Formula & System & Theory & ²⁷Al C_Q [MHz] & net spin within the atom's Voronoi cell [electrons] \\
\hline
α-Al2O3 & Al-site Mo, charge 0, spin 3/2, about C3 symmetry, nucleus: Al with 6 O at 1.84 to 1.97 Å, 2.84 Å from the atom with the most spin, mean of 3 alike & r2SCAN on HSE06 geometries & -1.82 & 0.004 \\